First-principles data

Formula, Symmetry, System, Functional, Calculated band gap Eg [eV]
(112̄0) CaLaAsSe surface, "R3m, rhombohedral", 12.8 Å thick layer, HISS, 1.4